Calculated properties

Task: estimate the hybrid DFT (HSE06) result for NaYSiO4 (Pnma).
Answer: calculated energy gap 6.06 eV

Q: What does r²SCAN+rVV10 give for monoclinic Na3O6Pr2Y (C2/m, No. 12)?
A: The electron effective mass m* is 0.95 m0.

Task: estimate the DFT (r2SCAN) result for tetragonal Ni5Pt4 (I4/mmm, No. 139).
Answer: formation energy per atom -0.10 eV atom⁻¹

Task: estimate the r²SCAN+rVV10 result for CsK3Ba8O10 (P-3m1).
Answer: modulus of elasticity in shear 19 GPa and Young modulus 47 GPa

Q: What does DFT (r2SCAN) give for orthorhombic O7TeV2 (100) (P2_12_12_1, No. 19) (remark: perhaps lowered by a distortion)?
A: The surface energy γ is 0.26 J/m2.

Task: estimate the DFT (r2SCAN) result for a neutral oxygen-site vacancy in cubic Ir3O11Pb2Sr (Pn-3, No. 201).
Answer: total magnetic moment change ΔM upon vacancy formation 0.03 Bohr magnetons

Q: What does DFT-PBEsol give for tetragonal AcAsORh (P4/nmm, No. 129) (remark: the magnetic order is undecided)?
A: The magnetization M is 0.05 μ_B/atom.

Task: estimate the DFT (r2SCAN) result for orthorhombic Ca5O8Pb2 (011) (Immm, No. 71).
Answer: surface energy γ 0.91 J/m2